DFT results

formula; symmetry; system; theory; remark; result
Mg3ZnS4; Cmmm, orthorhombic; -; WC; -; "theoretical widest gap near the Fermi level 1.203 eV; theoretical gap between filled and empty levels 1.203 eV"
CaGaGe; P63/mmc; Si substituting for Ge, 1 in 12; DFT-PBEsol; -; density of states within about 0.4 eV of the Fermi level 0.204 states/eV per atom
Hf2CO; R-3m, rhombohedral; sulfur substituting for carbon (SC), 14.3% S; DFT-PBEsol; -; density of states within about 0.4 eV of the Fermi level 0.327 states/eV per atom
Mo3W3CoIr; R3; -; DFT (LDA); doubtful: it includes the strain energy of another functional's geometry; formation energy 0.1 eV per atom
MgPbSSe; R3m, rhombohedral; chlorine substituting for selenium (ClSe), 25% Cl; TASK; doubtful; net spin moment of the cell 0.969 μB
Li7Mg; P-6m2, hexagonal; -; PBE+D4; -; density of states within about 0.4 eV of the Fermi level 0.432 states/eV per atom
(10-10) AuCuSn2 surface; P-3m1, trigonal; 3.7 Å film; WC; -; work function 4.3 eV
Al3InPAs3; Pm, monoclinic; -; AM05; -; "theoretical widest gap near the Fermi level 1.385 eV; theoretical gap between filled and empty levels 1.385 eV"